DFT results

When GaIrLiNb (F-43m) is calculated with vdW-DF-C09 (remark: without LO-TO splitting), the maximum zone-center phonon frequency (no LO-TO splitting) is 456 1/cm. When RuNiAg5Al (Pmm2) is calculated with SevenNet-l3i5 (machine-learned potential) (remark: without LO-TO splitting), the maximum zone-center phonon frequency (no LO-TO splitting) is 258 1/cm. When Pb2Ge4SeTe5 (C2/m) is calculated with SevenNet-0 (machine-learned potential) (remark: without LO-TO splitting), the maximum zone-center phonon frequency (no LO-TO splitting) is 149 1/cm. When CuMn7N2 (P4/mmm) is calculated with MACE-MPA-0 (machine-learned potential) (remark: without LO-TO splitting), the maximum zone-center phonon frequency (no LO-TO splitting) is 624 1/cm. We ran PET-OMAD-S (machine-learned potential) on In3Ta5 (Cmmm) (remark: without LO-TO splitting) and found that its maximum zone-center phonon frequency (no LO-TO splitting) is 192 1/cm. When Co2Hf2InIr2Sn (P-4m2) is calculated with PET-OMat-S (machine-learned potential) (remark: without LO-TO splitting), the maximum zone-center phonon frequency (no LO-TO splitting) is 188 1/cm. We ran HSE06 on BiF6K (R-3) (remark: without LO-TO splitting) and found that its maximum zone-center phonon frequency (no LO-TO splitting) is 577 1/cm. When LaTiNi2Ge2 (P-3m1) is calculated with PET-OMat-S (machine-learned potential) (remark: without LO-TO splitting), the maximum zone-center phonon frequency (no LO-TO splitting) is 239 1/cm. We ran MACE-MPA-0 (machine-learned potential) on Ir5V (Cmmm) (remark: without LO-TO splitting) and found that its maximum zone-center phonon frequency (no LO-TO splitting) is 208 1/cm. We ran PBEsol on Pd3Pt2 (I4/mmm) (remark: without LO-TO splitting) and found that its maximum zone-center phonon frequency (no LO-TO splitting) is 213 1/cm. When FeMnNi4Pt2 (Pmm2) is calculated with PET-OMat-S (machine-learned potential) (remark: without LO-TO splitting), the maximum zone-center phonon frequency (no LO-TO splitting) is 256 1/cm. We ran PBEsol on NiSi2V5 (P-4m2) (remark: without LO-TO splitting) and found that its maximum zone-center phonon frequency (no LO-TO splitting) is 398 1/cm. We ran r²SCAN on O6Sr2UZn (Fm-3m) (remark: without LO-TO splitting) and found that its maximum zone-center phonon frequency (no LO-TO splitting) is 793 1/cm. When Ge (C2/m) is calculated with r²SCAN (remark: without LO-TO splitting), the maximum zone-center phonon frequency (no LO-TO splitting) is 310 1/cm. As measured, Ge (diamond, Fd-3m) has a highest zone-centre phonon of 300.6 cm⁻¹ (Raman). We ran MACE-MPA-0 (machine-learned potential) on Na2Li2SrP2 (R-3m) (remark: without LO-TO splitting) and found that its maximum zone-center phonon frequency (no LO-TO splitting) is 352 1/cm. We ran PET-OMat-S (machine-learned potential) on Ga4S2Se3 (C2/m) (remark: without LO-TO splitting) and found that its maximum zone-center phonon frequency (no LO-TO splitting) is 281 1/cm.